Calculated properties

* trigonal Ge2 Sb1 Sc1 Te5 (P3m1, no. 156): rev-vdW-DF2 mean atomic volume 29.2 A^3/atom
* rhombohedral ordered EuSe0.5Te0.5 (R-3m, no. 166), +1.6% (0001) biaxial strain, out-of-plane dimension fixed: DFT-PBE (remark: doubtful) electronic density of states near the Fermi level (within about 0.2 eV) 0.599 states/eV per atom, spin polarisation near the Fermi level 87.73 %
* In2GaSb3 (Imm2): PET-MAD-S 1.6 (machine-learned potential) bulk modulus 44 GPa
* AgIn2Sn2 (Fmm2): DFT-PBEsol mean atomic volume 24.0 A^3/atom
* Hf2Zr4CB5 (P3m1), -3% uniaxial strain along [0001]: DFT-PBE calculated energy band gap 0.00 eV
* orthorhombic Nb2 Pb1 S1 (Imm2, no. 44): revTPSS (remark: doubtful: it includes the strain energy of another functional's geometry) formation energy from the elements -0.24 eV atom⁻¹
* Ge5SiN8 (R-3m): DFT-PBEsol lowest Γ-point phonon frequency excluding acoustic modes (imaginary reported as negative) 149.2 cm^-1
* MnSnO3 (R3c): RPBE+U largest on-site spin moment 4.595 μ_B
* WMoS4, sheet, +0.75% uniaxial strain in its plane, at right angles to a shortest lattice vector: HSE06@PBE EA 3.62 eV
* trigonal C6 Cr2 Ta3 V1 (P3, no. 143): DFT-PBEsol electronic density of states near the Fermi level (within about 0.4 eV) 0.482 states/eV per atom
* AuNi3Sn4 (C2/m): DFT-PBEsol mean atomic volume 18.2 A^3/atom
* tetragonal O4 Ta1 V1 (I-4m2, no. 119), AFM stacking of FM (001) layers: DFT-r2SCAN magnetic moment per atom 0.00 μ_B/atom